Computed values

We ran r²SCAN+rVV10 on a film of Fm-3m Co2MnAl(100) on Fm-3m InTe(100) and found that its work per unit area to separate the interface into two free surfaces is 2.09 J m-2, its shortest interfacial contact distance is 2.40 Å and its ΔΦ (Co2MnAl relative to InTe) is -0.04 eV.
We ran DFT-r2SCAN on a largely disordered Zr3Pt gate on amorphous ZrO2, interfacial oxygen 2 nm⁻² (remark: a learned potential made the glass) and found that its separated-electrode WF is 3.597 eV and its unrelaxed work of separation is 4.181 J m-2.